First-principles data

| Compound | Space group | Case | Functional | Remark | Result |
|---|---|---|---|---|---|
| PmPuBr5 | P21/m | - | HSE | 4f levels left out | calculated minimum direct band gap 0.61 eV |
| Ti6SiN4 | #63 | - | r²SCAN | - | plasma frequency 3.14 eV; root-mean-square Fermi velocity 2.83 ×10⁵ m/s; ρ0 × λ 15.2 ×10⁻¹⁶ Ω m²; lowest Drude plasma frequency 2.70 eV; maximum Drude plasma frequency 3.59 eV; product of bulk resistivity and mean free path (ρ0λ) along the optimal axis 11.5 ×10⁻¹⁶ Ω m² |
| Ru2Rh3 | #12 | - | r²SCAN | - | imaginary part of the interband dielectric function at 3 eV 19; imaginary part of the interband dielectric function at 5 eV 3.9 |
| RbPbNpO6 | #74 | - | r²SCAN | - | hull distance 108 meV per atom; cohesion energy 4.75 eV atom⁻¹; density 6.25 g cm⁻³; formation energy with SOC -1.990 eV atom⁻¹ |
| pyrochlore Sm2Ti2O7 | - | - | r²SCAN | - | principal component of the electric field gradient at the titanium site 3.37 ×10²¹ V/m²; ηQ(Ti) 0.00; size of the Ti NMR quadrupolar coupling CQ 20.1 MHz; highest Ti NQR frequency 4.31 MHz |
| Ir6Zn5Si | #71 | - | r²SCAN | - | distance between the nearest iridium and silicon atoms 2.50 angstrom; distance between the nearest iridium and zinc atoms 2.55 angstrom |
| MgCuAgAl | #216 | - | r²SCAN | - | bulk elastic modulus 98 GPa |
| TiTaS3 | #11 | - | r²SCAN | - | Ti 3d partial density of states at the Fermi level per eV per Ti atom 0.97; Ta 5d partial density of states at the Fermi level per eV per Ta atom 0.65; S 3p partial density of states at the Fermi level per eV per S atom 0.095 |
| Ba2Si3O8 | #4 | - | r²SCAN | - | energy spacing of the two uppermost valence bands 0.00 eV |
| V2Mn4Al3 | #164 | - | r²SCAN | - | heat of formation -0.3 eV atom⁻¹ |
| AgGaSn3 | #12 | Sn-119 Mossbauer data | r²SCAN | - | mean isomer shift δ with respect to CaSnO3 or SnO2 2.58 mm/s |
| NiPt5 | #12 | - | r²SCAN | metallic, and in good metals electrons carry most of the heat | bulk modulus divided by modulus of rigidity 2.96; P-wave velocity VP 4.29 km s⁻¹; transverse elastic wave velocity vt 2.07 km s⁻¹; Debye-averaged speed of sound 2.33 km s⁻¹; characteristic Debye temperature Θ 283 K; theoretical minimum κL 0.78 W/m-K |